DFT results

- Pt2AcSi2 (C2/m, monoclinic), (401) slab: DFT (r2SCAN) specific surface energy 1.21 J/m2
- D8m Mo5Si3, (101) slab: DFT-PBE specific surface energy 2.29 J/m2
- hcp Sc (P6_3/mmc, hexagonal), (11-20) slab: DFT-PBE specific surface energy 1.26 J/m2
- CaLuPt2 (Fm-3m), (331) surface: DFT (r2SCAN) specific surface energy 1.08 J/m2
- CuCaSb (P6_3/mmc, hexagonal), (10-12) slab: r2SCAN+rVV10 specific surface energy 0.93 J/m2
- Al5Pt7Ir6Zr2 (P4/mmm, tetragonal), (113) slab: DFT (r2SCAN) specific surface energy 2.34 J/m2
- NiCaSi2 (Cmcm, orthorhombic), (131) slab, NM calculation: DFT (r2SCAN) specific surface energy 1.20 J/m2
- LaGa2 (P6/mmm), (10-12) surface: DFT-PBE specific surface energy 1.08 J/m2
- CoLaGe (P4/nmm, tetragonal), (001) slab: r2SCAN+rVV10 specific surface energy 0.58 J/m2
- half-Heusler RhTiSb (F-43m, cubic), (100) slab: r2SCAN+rVV10 specific surface energy 2.06 J/m2
- CuPd2LiH2 (Cmmm, orthorhombic), (111) slab: r2SCAN+rVV10 specific surface energy 1.14 J/m2
- MoTi4SiSb2 (I4/mcm, tetragonal), (001) slab: DFT (r2SCAN) specific surface energy 1.54 J/m2
- Ce3ThN4 (Pm-3m), (100) surface: DFT (r2SCAN) specific surface energy 0.99 J/m2
- CaB2 (P6/mmm), (11-21) surface, another cut: DFT-PBE specific surface energy 1.00 J/m2
- ZrAu2Hg (Fm-3m), (331) surface: DFT (r2SCAN) specific surface energy 1.22 J/m2
- Re5Si3 (I4/mcm, tetragonal), (100) slab: DFT (r2SCAN) specific surface energy 2.11 J/m2
- HfLuH4 (P4/mmm, tetragonal), (100) slab: r2SCAN+rVV10 specific surface energy 1.86 J/m2
- Cd2Re6Mo2Ti9 (I4/mmm, tetragonal), (001) slab: r2SCAN+rVV10 specific surface energy 1.03 J/m2
- PbSr3 (Pm-3m, cubic), (110) slab: DFT-PBE specific surface energy 0.35 J/m2
- AlLiSiO4 (Imma, orthorhombic), (010) slab: DFT (r2SCAN) specific surface energy 2.51 J/m2
- CdIBr (P-3m1, trigonal), (10-13) slab: r2SCAN+rVV10 specific surface energy 0.22 J/m2
- Cs3TeI (P2_1/m, monoclinic), (11-1) slab: r2SCAN+rVV10 specific surface energy 0.19 J/m2
- TlAuY (F-43m, cubic), (110) slab: DFT (r2SCAN) specific surface energy 1.01 J/m2
- cubic BiAuCa, (110) slab: DFT-PBE specific surface energy 0.61 J/m2
- Ga3Nb2Hf3 (P6_3/mcm, hexagonal), (10-10) slab: DFT (r2SCAN) specific surface energy 2.12 J/m2
- ThSiTe (P4/nmm, tetragonal), (001) slab: r2SCAN+rVV10 specific surface energy 0.37 J/m2
- Ni2CaGe2 (I4/mmm, tetragonal), (001) slab, NM calculation: DFT (r2SCAN) specific surface energy 1.19 J/m2
- Ni2RaAs2 (I4/mmm, tetragonal), (101) slab, NM calculation: DFT (r2SCAN) specific surface energy 0.67 J/m2
- MoPt (Pmma), (001) surface: r2SCAN+rVV10 specific surface energy 2.79 J/m2
- AuCu I, (101) slab: DFT (r2SCAN) specific surface energy 1.12 J/m2
- Sn2Pt6P (P-62m, hexagonal), (10-11) slab: DFT (r2SCAN) specific surface energy 0.80 J/m2
- BaPdZn (P4/nmm), (001) surface: DFT (r2SCAN) specific surface energy 0.22 J/m2